compound  case  functional  remark  result
HfO2(001) (monoclinic, clean surface)  ordered monolayer of the carboxylic acid C19H38O2 (R-COOH → RCOO* + H*, R = octadecyl, H* on a surface anion)  r2SCAN+rVV10 on rev-vdW-DF2 geometries  not checked against measurements; a small difference, which magnifies errors; at one density or more, includes a rearrangement of the surface  reaction energy per added molecule (on going from 2.53 to 3.79 per nm², negative if favourable) -4.0 eV
a-Si3N4 surface bearing 4.3 NH2 groups and 4.3 NH groups per nm²  reaction [C2H3O2]* + Hf(NMe2)4 → NMe2* + [C2H3O2]Hf(NMe2)3 (Hf(NMe2)4 = tetrakis(dimethylamido)hafnium) at a full inhibitor layer of acetic acid (bound by AcOH + NH2* → C2H3O2* + NH3; 4.3 per nm²), less one molecule per cell,, 1.16 nm² cell, gas at 10 Pa  transition-state theory on r2SCAN+rVV10  not checked against measurements; from a constrained structure, not a true saddle; its edge-sharing tetrahedra may be unusually reactive; one patch of a glass that a learned potential made; the slab has a lower form; with estimated vibrations  log10 of the prefactor of the reaction from the adsorbed state in s⁻¹ (250 °C) 13.1; log10 of the rate constant of the reaction from the adsorbed state in s⁻¹ (250 °C) -0.8
amorphous Al2O3 on amorphous InGaZnO4  added F atom (bonded to 2 Al at 1.83 to 1.98 Å with an angle of 134°; 0.1 Å into the amorphous Al2O3 from the interface) at an O vacancy with added 2 F (charge 0; 0.5 Å into the amorphous Al2O3 from the interface) in a stack  HSE06 ΔSCF  atoms' shifts narrowly missed their lab check; one small model of the interface; includes a wider rearrangement of the stack; atoms move off their sites  core-level F 1s binding energy (from the valence band maximum of amorphous InGaZnO4, calibrated to one measured line) 683.08 eV
gas-phase dissociative ionization e⁻ + SiF3(NHMe) → SiF3 + NHMe⁺ (rearranged) + 2 e⁻  -  ωB97M-V//ωB97X-D3(BJ)  not checked against measurements  thermochemical threshold energy at 0 K 10.80 eV
gas-phase dissociation AlMe2(OiPr)⁻ → AlMe2⁻ + OiPr  -  ωB97M-V//ωB97X-D3(BJ)  not checked against measurements; the ion is at best metastable  dissociation energy at 0 K 4.03 eV
Mo(NH2)Cl2* dissociation to Mo(NH2)Cl* and Cl* on the Mo/N termination of β-Mo2N(001)  -  RPBE//rev-vdW-DF2  -  activation barrier from the adsorbed reactant 0.02 eV
silicon (Si)  (Si_{i} + Sb_{Si}) complex, charge 0, spin 1/2, about Cs symmetry, nucleus: Sb with 2 Si at 2.45 to 2.47 Å, part of the defect and with the most spin  DFT-HSE06  the isotropic part lacks core polarization  isotropic ¹²¹Sb hyperfine coupling a -86.4 MHz; axial ¹²¹Sb hyperfine coupling b (A∥ = a + 2b) 321 MHz
amorphous-phase InGaZnO4  O atom (bonded to 1 In, 1 Ga and 2 Zn; 2.87 Å from the defect) at interstitial H (charge +1; as a hydroxyl; nearest metals Zn at 2.5 Å, Zn at 2.5 Å, In at 2.6 Å, Zn at 2.7 Å and Ga at 3.1 Å)  DFT-r2SCAN  such values missed their lab check; a learned potential made the glass; includes a lasting rearrangement of the glass; the sign means little, as η is near 1  quadrupole coupling C_Q of ¹⁷O 2.08 MHz; field-gradient asymmetry η 0.96
methylated amorphous SiO2 (a model of SiOCH), with 2.8 Si-CH3 and 1.4 OH per nm²  reaction [C4H11NSi]H* + RuO4 → [C4H11NSi]ORuO2(OH)* at a full inhibitor layer of bis(dimethylamino)dimethylsilane (bound by SiMe2(NMe2)2 + H* → SiC4H12N* + C2H7N; 0.7 per nm²), 1.45 nm² cell, gas at 10 Pa  transition-state theory on rev-vdW-DF2//r2SCAN+rVV10  not checked against measurements; one patch of a glass that a learned potential made; the product can fall back, so it assumes a further step that takes 1 s; the slab may have a lower form; with estimated vibrations  log10 of the net rate per site in s⁻¹, ignoring competing reactions (150 °C) 0.0; log10 of the net rate per site in s⁻¹, ignoring competing reactions (250 °C) -2.5; log10 of the net rate per site in s⁻¹, ignoring competing reactions (350 °C) -4.1
decomposition of chemisorbed or physisorbed CH2CH to surface-bound C2H2 and H on Ni/Si-terminated NiSi(111)  -  rev-vdW-DF2  this method missed its lab check  activation barrier from the adsorbed reactant 1.30 eV
aluminum ad-atom on a single freestanding sheet of 2H-phase MoSe2  -  rev-vdW-DF2  -  most stable charge with Fermi level in mid gap 1 e
amorphous In-Ga-Zn oxide (In:Ga:Zn = 3:1:2)  In atom (neighbours O at 2.07, 2.09, 2.09, 2.30 and 2.37 Å; nearest metal Zn at 2.87 Å; 4.83 Å from the defect) at an O vacancy (charge +1; the missing O was bonded to 3 In and 1 Zn; nearest metals Zn at 1.7 Å, In at 2.1 Å, In at 2.4 Å, In at 2.7 Å and In at 3.4 Å)  DFT-r2SCAN  not checked against measurements; a learned potential made the glass; it may ionize in a larger cell; this method's Ga and In couplings were 30 to 70% too small in two measured radicals; the isotropic part lacks core polarization; this form is never the stable one in HSE06  isotropic ¹¹⁵In hyperfine coupling 152 MHz; principal ¹¹⁵In hyperfine value (smallest in size) 151 MHz; principal ¹¹⁵In hyperfine value (middle in size) 152 MHz; principal ¹¹⁵In hyperfine value (largest in size) 154 MHz
solid W(C4H7)(C5H5)(CO)2 (C4H7 has SMILES C=C([CH2-])C)  molecular crystal, space group P21/c, 4 formula units per primitive cell, hypothetical packing copied from the Cr analogue  rev-vdW-DF2  -  mean W-C bond length 2.261 Å; shortest intermolecular O-H contact 2.32 Å; shortest intermolecular C-H contact 2.64 Å; shortest intermolecular C-C contact 3.40 Å
isolated system of one neutral potassium atom and one neutral iridium atom  lowest electronic state found, relative to the separate atoms  scalar-relativistic ωB97M-V  not checked against measurements  interaction energy (0.3 Å apart) 8392.0 eV; interaction energy (0.35 Å apart) 5626.3 eV; interaction energy (0.4 Å apart) 3880.7 eV; interaction energy (0.45 Å apart) 2732.4 eV; interaction energy (0.5 Å apart) 1971.1 eV; interaction energy (0.6 Å apart) 1096.7 eV
bare Mo(110)  reaction MoO2Cl2 → MoO2Cl2* (between the inhibitors) at a full inhibitor layer of ethanol (bound by EtOH → C2H5O* + ½ H2; 5.9 per nm²), 1.54 nm² cell, gas at 10 Pa  transition-state theory on optB88-vdW//r2SCAN+rVV10  not checked against measurements; from a constrained structure, not a true saddle; the adsorbed precursor is ionized, so this holds only at about one per cell; the inhibitors move aside, over an unknown barrier; the top may be a constrained point on the way into the layer; with estimated vibrations  log10 of the rate constant of the reaction from the adsorbed state in s⁻¹ (400 °C) 9.0
amorphous In-Ga-Zn oxide (In:Ga:Zn = 3:1:1)  O atom (bonded to 2 In, 1 Ga and 1 Zn; 3.97 Å from the defect) at an O vacancy (charge 0; the missing O was bonded to 1 In and 2 Ga; nearest metals Ga at 1.6 Å, In at 1.7 Å, Ga at 2.4 Å, Zn at 2.6 Å and In at 3.4 Å)  DFT-r2SCAN  not checked against measurements; a learned potential made the glass; with the core hole its sign may differ  initial-state O 1s binding-energy shift (relative to its element's mean in the defect-free film) 0.71 eV; initial-state O 1s binding-energy shift (relative to the same atom without the defect) -0.11 eV